DFT results

Q: What does r2SCAN+rVV10 give for Mg-doped polar orthorhombic HfO$_{2}$ (Pca2₁) with Mg on 6.25% of cation sites and charge-compensating vacancies on 3.12% of O sites ((111) film, -2% biaxial strain, Hf$_{30}$Mg$_{2}$O$_{62}$ SQS cell, single domain, axis 1 = long axis, axis 3 ∥ P (fluorite reference)) (remark: not checked against measurements)?
A: The piezoelectric constant e33 is -1.23 C/m², the piezoelectric constant e31 is -0.67 C/m², the piezoelectric constant e32 is -1.19 C/m², the piezoelectric constant e15 is -0.01 C/m² and the piezoelectric constant e24 is 0.67 C/m².

Task: estimate the HSE06 result for polar orthorhombic (Pca21) Hf$_{0.5}$Zr$_{0.5}$O$_{2}$ with Sc on 12.5% of the cation sites and Mo on 6.25% of the cation sites (stress-free, one Hf$_{13}$Zr$_{13}$Sc$_{4}$Mo$_{2}$O$_{64}$ SQS, monodomain, 1 = long axis, 3 = polarization direction with fluorite as the nonpolar reference) (remark: not checked against measurements).
Answer: piezoelectric constant e33 -2.04 C/m², piezoelectric constant e31 -3.34 C/m², piezoelectric constant e32 -2.13 C/m², piezoelectric constant e15 -0.58 C/m² and piezoelectric constant e24 0.38 C/m²

Task: estimate the LDA result for Hf$_{0.5}$Zr$_{0.5}$O$_{2}$:(Sc,F) in the polar Pca2₁ phase, 3.12% cation-site Sc and 1.56% anion-site F (stress-free, one Zr$_{16}$Hf$_{15}$ScO$_{63}$F SQS, monodomain, 1 = long axis, 3 = polarization direction with fluorite as the nonpolar reference) (remark: not checked against measurements).
Answer: piezoelectric constant e33 -1.55 C/m², piezoelectric constant e31 -1.21 C/m², piezoelectric constant e32 -1.50 C/m², piezoelectric constant e15 -0.18 C/m² and piezoelectric constant e24 0.71 C/m²

Task: estimate the LDA result for Be/Si co-substituted wurtzite GaN with cation-site fractions of 4.17% Be and 4.17% Si (zero external stress, random alloy modelled by one Ga$_{44}$Be$_{2}$Si$_{2}$N$_{48}$ SQS, no domain walls) (remark: not checked against measurements).
Answer: piezoelectric constant e33 0.78 C/m², piezoelectric constant e31 -0.45 C/m², piezoelectric constant e15 -0.30 C/m² and piezoelectric constant e31,f of a clamped film -0.64 C/m²

Task: estimate the r2SCAN+rVV10 result for Y-doped polar orthorhombic Hf$_{0.25}$Zr$_{0.75}$O$_{2}$ (Pca2₁) with Y on 6.25% of cation sites and charge-compensating vacancies on 1.56% of O sites (stress-free, one Zr$_{23}$Hf$_{7}$Y$_{2}$O$_{63}$ SQS, monodomain, 1 = long axis, 3 = polarization direction with fluorite as the nonpolar reference) (remark: not checked against measurements).
Answer: piezoelectric constant e33 -1.48 C/m², piezoelectric constant e31 -1.29 C/m², piezoelectric constant e32 -1.69 C/m², piezoelectric constant e15 -0.18 C/m² and piezoelectric constant e24 0.67 C/m²

Q: What does PBEsol give for polar orthorhombic (Pca21) HfO2 with Sr on 3.12% of the cation sites and Mo on 3.12% of the cation sites (stress-free, one quasi-random Hf30SrMoO64 cell, single domain, axis 1 the long one and 3 along the polarization as counted from fluorite) (remark: not checked against measurements)?
A: The piezoelectric constant e33 is -1.46 C/m², the piezoelectric constant e31 is -2.14 C/m², the piezoelectric constant e32 is -1.56 C/m², the piezoelectric constant e15 is -0.28 C/m² and the piezoelectric constant e24 is 0.74 C/m².

Q: What does PBEsol give for wurtzite AlN with Mg on 25% of the cation sites and Hf on 25% of the cation sites, with the dopants filling adjacent basal planes in turn (stress-free, Al24Mg12Hf12N48 cell, single domain) (remark: not checked against measurements)?
A: The piezoelectric constant e33 is 1.55 C/m², the piezoelectric constant e31 is -0.50 C/m², the piezoelectric constant e15 is -0.42 C/m² and the piezoelectric constant e31,f of a clamped film is -1.31 C/m².